First-principles data

formula & space group & system & theory & remark & result \\
\hline
gas-phase dissociation InCl2(iPr-amd) → InCl(iPr-amd) + Cl & - & iPr-amd: N,N'-diisopropylacetamidinato & r²SCAN-D4//ωB97X-D3(BJ) & not checked against measurements & bond dissociation energy at 0 K 4.01 eV \\
nitrogen on the oxygen site with added hydrogen near the interface of a-Al$_2$O$_3$ on a-In$_3$GaZn$_2$O$_8$ & - & 2.4 Å into the a-In$_3$GaZn$_2$O$_8$ from interface 1 & HSE06 & one site in one model & net spin moment (charge state +3) 1 μB; largest Hirshfeld spin of one atom, on N (charge state +3) 0.60 μB \\
SiH$_3$CH$_3$* dissociation to CH$_3$* + SiH$_3$* on Si-precovered CoSi(100) (Co/Si termination, 13.7 Si adatoms nm⁻²) & - & periodic surface cell of 1.17 square nanometres & optB88-vdW//rev-vdW-DF2 & not checked against measurements & reaction energy (each species adsorbed separately) -1.11 eV \\
cubic Sc2O3 & Ia-3 & interstitial H, net spin 1 μB at charge 0 and 0 μB at charge -1 & HISS & one charge is never the lowest (negative U); such values missed their lab check & vertical emission energy if radiative (electron capture at charge 0) 2.07 eV; vertical photoionization energy (electron release from charge -1) 5.56 eV; vertical emission energy if radiative (hole capture at charge -1) 1.09 eV; vertical photoionization energy (hole release from charge 0) 4.58 eV \\
am-In$_2$O$_3$ & - & O atom (bonded to 3 In; 2.84 Å from the defect) at interstitial H (charge -1; as H on metal; nearest metals In at 1.8 Å, In at 2.0 Å, In at 3.1 Å, In at 3.2 Å and In at 3.2 Å) & r2SCAN & such values missed their lab check; a learned potential made the glass; usually not the lowest form at this charge & quadrupole coupling C_Q of ¹⁷O 5.64 MHz; field-gradient asymmetry η 0.50 \\
adsorbate-free Rh(111) & - & band of the symmetric Rh-C stretch of CH3 bonded to two Rh (one mode per cell) at the reacting site after the step AlMe3 → AlMe2* + Me*, slab model with a cell area of 1.0 nm² & PBEsol & such values missed their lab check in r2SCAN+rVV10; the product may have lower forms & harmonic wavenumber 454 cm-1 \\
scission by aqueous OH⁻ of the Ti–N bond in a TiF$_3$-NHTi(OH)$_3$ cluster modeling the oxidized surface of titanium nitride & - & 3 additional explicit water molecules, 1 M etchant, hydrolysis & ωB97M-V/C-PCM//B3LYP-D4 & this method missed its lab check; rough, as its top isn't a saddle; the metal has fewer neighbors than in many solids, so may react far more easily than its film; the metal may hold too few waters; ωB97M-V's barriers on metals are below measured ones; forms with a further bridge, which can be much lower, were left out & Gibbs energy barrier at 25 °C (largest rise from the reactants or any minimum reached first) 25.5 kJ/mol; log10 of the Eyring rate per bond in s⁻¹ (25 °C, 1 mol/L of etchant) 8.3 \\
Ge(111) with one H bonded to every outermost Ge atom & - & etch step (*Ge)2GeI2 + I2(g) → (*Ge)GeI3 + *GeI (I2 breaking the Ge-Ge back bond; once the site has reacted with 1 HI), in-plane supercell area: 1.25 nm2 & r²SCAN+rVV10 & not checked against measurements; a ligand bridges two atoms, which the equation doesn't show; other bonds change too & reaction energy (from the separated reactants to the product) 0.44 eV \\
NaCl-type AlN with 8.33% Be and 8.33% Ti substitution on the cation sublattice & - & stress-free, Al$_{40}$Be$_4$Ti$_4$N$_{48}$ SQS supercell, one configuration & r²SCAN+rVV10 & this method missed its lab check & energy relative to the wurtzite phase 250.9 meV per formula unit \\
Nb_Si defect 3.8 Å beneath the Co/Si-terminated (110) surface of CoSi$_2$ & - & - & rev-vdW-DF2 & - & height of Nb above the clean surface's top atoms -3.70 Å; displacement of Nb from the lattice site 0.10 Å; distance from Nb to the nearest Co 2.37 Å; distance from Nb to the nearest Si 2.71 Å; Bader charge of Nb 1.13 e; largest displacement of a host atom 0.17 Å \\
Ti adatom at a close-packed Pt(100) step & - & - & RPBE & the same calculation in r2SCAN+rVV10 missed its lab check on barriers; the adatom is metastable, as it's lower once it enters or rearranges the surface & hopping barrier on the upper terrace 1.293 eV; hopping barrier along the step's foot 0.874 eV; barrier for descending the step by a hop, from its upper edge 1.430 eV; Ehrlich-Schwoebel barrier by a hop (descent saddle less terrace saddle) 0.418 eV; barrier for descending the step by exchange, from its upper edge 0.271 eV; Ehrlich-Schwoebel barrier by exchange (descent saddle less terrace saddle) -0.741 eV \\
wurtzite AlN & P63mc & Hf on Al's site next to Ti on Al's site, charge 0, spin 1, about C1 symmetry, nucleus: Al with 4 N at 1.86 to 1.91 Å, 3.2 Å from the atom with the most spin & PBEsol on HSE06 geometries & the isotropic part lacks core polarization & isotropic ²⁷Al hyperfine coupling a 10.4 MHz; axial ²⁷Al hyperfine coupling b (A∥ = a + 2b) 0.75 MHz \\
Si & P63/mmc & hexagonal-diamond structure, in tension along [2-1-10], other stresses relaxed & r2SCAN & - & true tensile stress (at 26.2% tensile strain) 21.7 GPa \\
a-SiO$_2$ with F coverage of 4.1 nm⁻² & - & Cl atom (bonded to Zr; one of 4 alike) of intact adsorbed ZrCl4, coverage 0.69 × 10¹⁴ cm⁻² & r²SCAN ΔSCF on r²SCAN+rVV10 geometries & not checked against measurements; one small patch, and a learned potential made the glass; the surface is metastable, as it has a lower form & core-level Cl 2p3/2 binding-energy shift (relative to Cl bonded to Zr in gaseous ZrCl4) -0.77 eV; initial-state part of the Cl 2p3/2 shift (relative to Cl bonded to Zr in gaseous ZrCl4) -0.10 eV; final-state (screening) part of the Cl 2p3/2 shift (relative to Cl bonded to Zr in gaseous ZrCl4) -0.67 eV \\
monoclinic hafnium dioxide & P2$_1$/c & substitutional titanium impurity at the hafnium site adjacent to a native oxygen interstitial, charge +1, spin 1/2, about C1 symmetry, nucleus: O with 1 O at 1.36 Å and 3 Hf at 2.17 to 2.75 Å, part of the defect and with the most spin & r²SCAN on HSE06 geometries & the sign means little, as η is near 1 & quadrupole coupling eQVzz/h of ¹⁷O 13.4 MHz \\
magnesia (MgO) & - & substitutional zinc impurity at the magnesium site, charge +1, spin 1/2, about D2h symmetry, nucleus: O with 1 Zn at 2.07 Å and 5 Mg at 2.11 to 2.16 Å, 2.9 Å from the atom with the most spin, mean of 2 alike & r²SCAN on HSE06 geometries & in a test radical the isotropic part was over 25% off the all-electron value & isotropic ¹⁷O hyperfine coupling a -14.6 MHz; axial ¹⁷O hyperfine coupling b (A∥ = a + 2b) -16.6 MHz \\
theta-aluminium oxide & - & aluminum vacancy, Al site with O coordination number 4 and average bond distance 1.77 Å, supercell moment 1 μB for charge -2, 0 μB for charge -3 & DD-r²SCAN & an unsure charge correction; such values missed their lab check & emission width at 0 K (electron capture at charge -2) 0.80 eV; emission width at 0 K (hole capture at charge -3) 0.80 eV \\
gaseous GeClI3 & - & name: chlorotriiodogermane & binary-encounter-Bethe (BEB) theory on G0W0 levels//ωB97X-D3(BJ) & not checked against measurements & total electron-impact ionization cross section at 10 eV 0.0220 Å²; total electron-impact ionization cross section at 12 eV 2.00 Å²; total electron-impact ionization cross section at 15 eV 6.27 Å²; total electron-impact ionization cross section at 20 eV 12.2 Å²; total electron-impact ionization cross section at 30 eV 19.0 Å²; total electron-impact ionization cross section at 50 eV 22.8 Å² \\
amorphous indium-gallium oxide (1:5 In:Ga) & - & Ga atom (neighbours O at 1.84, 1.85 and 1.88 Å; H at 1.66 Å; nearest metal Ga at 3.10 Å; 1.66 Å from the defect) at an O vacancy holding one H (charge +1; as H on metal; the missing O was bonded to 3 Ga; nearest metals Ga at 1.7 Å, Ga at 2.1 Å, Ga at 2.2 Å, Ga at 3.4 Å and Ga at 3.6 Å) & LAK ΔSCF on r²SCAN geometries & not checked against measurements; a learned potential made the glass; the structure isn't a minimum in HSE06; without the cell's charged background, about 0.2 eV higher per unit of positive charge & core-level Ga 2p binding-energy shift (relative to its element's mean in the defect-free film) 0.70 eV \\
reaction Ti(N(CH3)2)2Cl2* → Ti(N(CH3)2)2Cl* + Cl* on Si-terminated C54-TiSi2(111) precovered with 8.8 Cl per nm² & - & periodic surface cell of 1.36 square nanometres & rev-vdW-DF2 & this method missed its lab check on clean surfaces' barriers; the surface itself rearranges; the layer rearranges into a lower form than its reference; the barrier may be too high, as the path starts above the reactants' lowest state; the saddle has no imaginary mode on a rigid slab; counts from the reactant's rearranged layer; the top may be too high, as its layer is in a higher form than the reactant's; the search may have missed a lower arrangement of the layer; may include a further rebuilding of the surface & activation barrier from the adsorbed reactant 1.77 eV \\
one Hf atom adsorbed on θ-TaN(0001) with NH occupying every site of the next N layer & - & - & RPBE & the same calculation in r2SCAN+rVV10 missed its lab check on barriers; it has partly or wholly broken a bond of the surface; an idealized termination & hopping diffusion barrier in the easiest direction 1.639 eV \\
clean GaN(0001) with N adatoms, strained by −1.5% in its plane & - & reaction 2 N (adatoms) → N2(g) (desorption of a group V dimer) at two adatoms in neighbouring hollows (bare N and bare N), not counting the cost of moving one adatom there from the 2×2 pattern, 1.02 nm² cell & RPBE//r²SCAN+rVV10 & not checked against measurements; a spin crossing wasn't calculated; a structure isn't fully relaxed; its electronic state is in doubt; the forward barrier counts from a state in which a bond has already changed; the path was followed in a higher electronic state & activation barrier (from an intermediate) 2.84 eV \\
ligand-exchange pathway from SiBr$_4$ + SiH$_2$I$_2$ to SiBr$_3$I + SiH$_2$BrI in the gas phase & - & - & ωB97M-V//ωB97X-D3(BJ) & not checked against measurements & reaction enthalpy at 298 K 1.6 kJ/mol; Gibbs energy of reaction at 100 °C and 1 bar -4.7 kJ/mol; Gibbs energy of reaction at 200 °C and 1 bar -6.3 kJ/mol; Gibbs energy of reaction at 300 °C and 1 bar -7.8 kJ/mol; Gibbs energy of reaction at 400 °C and 1 bar -9.3 kJ/mol \\
amorphous In-Zn oxide (In:Zn = 2:1) & - & In atom (with a share of the trapped electrons; neighbours O at 2.08, 2.15, 2.19 and 2.35 Å; nearest metal In at 2.93 Å; 2.26 Å from the defect) at interstitial H (charge -1; as a hydroxyl; nearest metals Zn at 2.2 Å, In at 2.3 Å, In at 2.4 Å, In at 2.6 Å and Zn at 2.7 Å) & HSE06 on r²SCAN geometries & such values missed their lab check, which had only other elements; a learned potential made the glass; it may ionize in a larger cell; metals trap two of the electrons, and in HSE06 such forms are almost never as stable as charge +1; includes a lasting rearrangement of the glass & quadrupole coupling C_Q of ¹¹⁵In -308 MHz; field-gradient asymmetry η 0.73 \\
bare Ru(0001) & - & surface Ru atom (bonded to 9 Ru, and to N of the adsorbate; 0.1 Å above the adsorbate-free surface's top heavy atom; one of 4 alike) beside intact adsorbed Mo(NtBu)2(NMe2)2, coverage 0.63 per nm² & RPBE ΔSCF on r²SCAN+rVV10 geometries & its lab check passed, but had no case like this; partly dissociated, with a bond stretched by over 18% & core-level Ru 3d5/2 binding energy (from the Fermi level, calibrated to one measured line) 279.76 eV; core-level Ru 3d5/2 binding-energy shift (relative to the substrate's own line) -0.24 eV \\
bare Au(111) & - & ordered monolayer of the sulfonic acid C12H26O3S (R-SO3H → RSO3* + ½ H2, R = dodecyl), 4.58 molecules per nm², 1 per cell & rev-vdW-DF2 & without the herringbone reconstruction & number of gauche bonds in the tails 0 per cell; mean number of bonds to the surface 2 per molecule; mean bond length from the molecule's O to the surface's Au 2.30 Å \\
α-quartz germanium oxide & P3$_1$21 & substitutional nitrogen impurity at the oxygen site adjacent to a substitutional yttrium impurity at the germanium site, ground-state structure at each charge state q & HSE06 & the pair may not be bound; the supercell may bias an open shell's anisotropy; not checked against measurements & slope of the formation energy with tensile biaxial strain in the (001) plane (charge -1, Fermi level at the valence band top) -105 meV/%; slope of the formation energy with tensile strain under uniaxial stress along [100] (charge -1, Fermi level at the valence band top, minimum over orientations) -71 meV/%; slope of the formation energy with tensile strain under uniaxial stress along [100] (charge -1, Fermi level at the valence band top, maximum over orientations) 14 meV/% \\
palladium monosilicide (PdSi) & Pnma & MnP structure with b < a < c, under uniaxial tensile stress in the [001] direction & RPBE & - & true tensile stress (at 1% tensile strain) 1.06 GPa; true tensile stress (at 2.5% tensile strain) 2.33 GPa; true tensile stress (at 5% tensile strain) 4.75 GPa; true tensile stress (at 7.5% tensile strain) 6.94 GPa; true tensile stress (at 10% tensile strain) 8.59 GPa; true tensile stress (at 12.5% tensile strain) 9.65 GPa \\
amorphous gallium-zinc oxide (1:1 Ga:Zn) & - & O atom (bonded to 2 Ga and 1 Zn; 2.45 Å from the defect) at an O vacancy holding two H (charge +2; as one H on metal and a hydroxyl; the missing O was bonded to 2 Ga and 1 Zn; nearest metals Ga at 1.7 Å, Ga at 1.9 Å, Zn at 2.3 Å, Zn at 2.7 Å and Ga at 3.4 Å) & r2SCAN & such values missed their lab check; a learned potential made the glass & quadrupole coupling C_Q of ¹⁷O 4.78 MHz; field-gradient asymmetry η 0.35 \\
the fourth intermediate in the aqueous cleavage of the Si-N bond of SiF3-NHSiH3 (a cluster model of silicon nitride) by H3PO4 & - & 6 further explicit waters, etchant at 1 mol/L, associative path; at this point: adduct & B3LYP-D4/C-PCM & - & Si-N distance (bond to the leaving group) 1.951 Å \\
a shorted capacitor of polar (Pca21) Hf0.5Zr0.5O2 (001) between Ti-ended TiN(111) electrodes & - & 8 cation planes thick, ordered alloy, rock-salt TiN strained to fit the film, abrupt single-domain model, polarization counted from cubic fluorite, with Sc in place of all the outermost cations and 1/2 O removed for each outermost cation at its top interface, at the top electrode & r²SCAN+rVV10 & this method missed its lab check; electrons in the film probably pin an interface's barrier; includes any change in the interface's bonding & change in the electron barrier on polarization switching (pointing away from the electrode minus toward it) 1.62 eV \\
cubic ZnS (F-43m) doped with In on 1.56% of the Zn sites (4.0×10²⁰ cm⁻³) & - & regularly spaced neutral dopants, constrained to the pristine r2SCAN cell, no SO coupling & TASK on r²SCAN geometries & not checked against measurements & calculated mean energy of the majority-spin In s level in the gap (above the valence band edge) 2.85 eV; calculated bottom of the majority-spin In s level in the gap (above the valence band edge) 2.73 eV; calculated top of the majority-spin In s level in the gap (above the valence band edge) 2.87 eV; filling of the majority-spin In s level in the gap 100 %; share on In of the majority-spin In s level in the gap 37 % \\